Calculated properties

Q: What does EV93 give for a (010)-oriented PdHfSi$_2$ surface (space group Pmc2$_1$, No. 26) (20.9 Å thin film)?
A: The N(E) within ~0.2 eV of E$_F$ is 0.562 states/eV per atom.

Q: What does DFT (r2SCAN) give for a (111) slab of GaMg$_3$ (about 12 Å thick, with tin in place of the outermost gallium)?
A: The N(E) within ~0.2 eV of E$_F$ is 0.406 states/eV per atom.